Mg3CTe in No. 221 (biaxially strained by +1.6% in the (001) plane, cell otherwise fixed) was studied in PBEsol (remark: without LO-TO splitting), where its highest zone-center phonon equals 522 cm⁻¹.
Au2Ga3Al3 in P-4m2 was studied in WC (remark: doubtful: it includes the strain energy of another functional's geometry), where its formation energy equals -0.08 eV per atom.
Within PBEsol, Hf2ZrSiO8 in No. 119 is found to have a theoretical smallest direct gap of 4.144 eV.
TaNbCN in No. 8 (uniaxial strain ∥ [100]: -2.4%) was studied in PBE, where its volume equals 11.1 Å³ per atom.
Within r2SCAN, α-Ga2O3 in R-3c (+3% biaxial strain in the (0001) plane) is found to have a theoretical smallest direct gap of 2.880 eV. In the lab, unstrained Ga2O3 (corundum, R-3c) shows a smallest direct gap of 5.32 eV.
Within SevenNet-0+D3(BJ) (machine-learned potential), HfPtS4 in P2/m (-0.75% biaxial strain in the (100) plane) is found to have a lowest optical phonon at the zone centre (negative if imaginary) of 42.79 cm⁻¹.
Within PBE, Er2FeBC in Pnma is found to have a volume of 15.5 Å³ per atom.
GaAl2PAs2 in No. 119 was studied in PET-OMAD-S (machine-learned potential), where its bulk modulus equals 71 GPa.
Within PBEsol, the calcium tantalum oxide CaTaO3 in No. 221 (uniaxial strain ∥ [110]: +1.5%) is found to have a density of 7.036 g/cm³, a mean distance to the nearest neighbour of 2.152 Å, a shortest distance from Ca to its first shell of neighbours of 2.785 Å, a longest distance from Ca to its first shell of neighbours of 2.861 Å and a mean transverse strain of -0.638 %.
Within HSE06@PBE, ordered Ge0.375Si0.625 in No. 38 (uniaxial strain ∥ [010]: -1.6%) is found to have a theoretical smallest direct gap of 1.020 eV.
niobium arsenide (NbAs) in No. 109 was studied in r2SCAN, where its lowest optical phonon at the zone centre (negative if imaginary) equals 148.6 cm⁻¹.
Within MACE-MPA-0 (machine-learned potential), intermetallic AuAg2In in No. 187 is found to have a volume of 19.6 Å³ per atom.
ScPb2PS6 in No. 225 (at p = 4 GPa) was studied in PBEsol, where its volume equals 19.5 Å³ per atom.
Ba2Zn3As2O2 in No. 139 was studied in SevenNet-0 (machine-learned potential) (remark: without LO-TO splitting), where its highest zone-center phonon equals 353 cm⁻¹.
Within LAK, intermetallic Nb3W2Mo2 in No. 42 (biaxially strained by +2.25% in the (001) plane, cell otherwise fixed) is found to have a density of states within about 0.2 eV of the Fermi level of 0.703 states/eV per atom.
ordered PtGe0.5Si0.5 in No. 123 (at p = 8 GPa) was studied in BLYP, where its volume equals 16.1 Å³ per atom.
Within HSE06+D3(BJ), a sheet of Sn2Ge2P2IBr (remark: doubtful) is found to have an electron affinity of 4.12 eV.
Within SevenNet-l3i5 (machine-learned potential), Hf2CN in No. 166 (uniaxial strain ∥ [0001]: +0.75%) is found to have a volume of 12.2 Å³ per atom.
Within HSE06, HfVSe4 in Cmmm (+3% uniaxial strain along [100], other dimensions held) is found to have a magnetic moment of 0.20 μB per atom.
Within PBEsol, intermetallic Ni2Cu3Al3 in No. 99 (at p = 5 GPa) is found to have a theoretical band gap of 0.00 eV.
Ge5Si3 in P3m1 (at 1.5 GPa) was studied in MACE-MPA-0 (machine-learned potential), where its volume equals 21.8 Å³ per atom.
Within PBE, the iron nickel oxide FeNiO2 in No. 156 ((0001)-plane biaxial strain: -3.6%) is found to have a mean in-plane stress, positive in tension of -3.282 GPa.
Within MACE-MPA-0 (machine-learned potential), titanium orthosilicate (TiSiO4) in No. 5 is found to have a lowest optical phonon at the zone centre (negative if imaginary) of 32.67 cm⁻¹.
Al6PAs5 in No. 6 (biaxially strained by -4.5% in the (001) plane, cell otherwise fixed) was studied in LDA, where its hole mass (harmonic mean over directions) equals 0.273 m_e.